Calculations on Cd₂HgZn₃Te₆ (cadmium mercury zinc telluride) in P3m1, trigonal with MACE-MPA-0 (machine-learned potential) (remark: without LO-TO splitting) yield a highest Γ-point phonon frequency of 171 cm^-1. With r²SCAN, we obtain for C11b Cr₂Al (+1% [100] uniaxial strain) a computed bandgap of 0.00 eV. With GGA-PBEsol, we obtain for IrPt3Rh4 in R-3m an electronic DOS in a window of about ±0.2 eV centered on the Fermi energy of 1.498 states/eV per atom. Calculations on In₄NSb₃ in P3m1, trigonal with r²SCAN yield a volume of 30.0 Å³/atom. With GGA-PBEsol, we obtain for Mg₂Pt₆B (magnesium platinum boride) in Fm-3m, cubic an electronic DOS in a window of about ±0.2 eV centered on the Fermi energy of 0.529 states/eV per atom, a VRH shear modulus G of 63.86 GPa, an E_VRH of 173.9 GPa, a stiffness matrix element C11 of 288.8 GPa, a stiffness matrix element C12 of 169.2 GPa and a stiffness matrix element C44 of 66.73 GPa. With PET-OMat-S (machine-learned potential), we obtain for Cr₂InB (chromium indium boride) in P6₃/mmc, hexagonal a volume of 13.2 Å³/atom. With r²SCAN, we obtain for HfSiGe₂O₈ in Cmm2, orthorhombic a volume of 9.7 Å³/atom. With r²SCAN, we obtain for the La-Cd-In compound La₆Cd₃In in Pmm2, orthorhombic a lowest q = 0 optical phonon frequency ν_opt (minus sign if imaginary) of 14.75 cm^-1. With r²SCAN, we obtain for the Ta-Ni compound TaNi₅ in Cmmm, orthorhombic a θ_D^el of 433.3 K. Calculations on MgCuO₂ (magnesium copper oxide) in P4/mmm, tetragonal with GGA-PBEsol (remark: without LO-TO splitting) yield a highest Γ-point phonon frequency of 716 cm^-1. Calculations on RbMoSeO6 in P312 (+3% uniaxial strain along [11-20]) with WC yield an electronic DOS in a window of about ±0.2 eV centered on the Fermi energy of 0.201 states/eV per atom. With rigid-ion Morse (force field), we obtain for ordered Mg₀.₅Zn₀.₅O in P6₃mc, hexagonal (at p = 3 GPa) a volume of 11.6 Å³/atom.